DFT results

Compound, Space group, System, Theory, Result
Ga4InRhY, P4/mmm, -, PBEsol, density of states within about 0.4 eV of the Fermi level 0.297 states/eV per atom
GeMoO8Y2, I-4, "In_{Ge} center, substitution level 1/4", HSE06, theoretical widest gap near the Fermi level 3.186 eV; theoretical gap between filled and empty levels 0.000 eV; net spin moment of the cell 1 μB; largest spin moment on one atom 0.132 μB
Al3Ni2, I4/mmm, -, MACE-MPA-0 (machine-learned potential), volume 12.7 Å³ per atom
S7SeSnW3, P3m1, "As_{S} center (site 7 of 7), substitution level 1/21", HSE06, density of states within about 0.4 eV of the Fermi level 0.112 states/eV per atom
Al9NbTi2, I4/mmm, "Nb_{Ti}^{0} center, 48-atom supercell", r2SCAN, density of states within about 0.4 eV of the Fermi level 0.314 states/eV per atom
ZrSnPt3Se10, P3m1, "neutral Se vacancy (site 5 of 10), 45-atom cell", HSE06+D3(BJ), density of states within about 0.4 eV of the Fermi level 0.085 states/eV per atom
S5Te3Zn8, Cm, -, r2SCAN, lattice constant a 27.14 Å; lattice constant b 4.008 Å; lattice constant c 6.922 Å; β of the conventional cell 104.7 °
Hf2Se3, P21/m, -, r2SCAN, density of states within about 0.2 eV of the Fermi level 0.207 states/eV per atom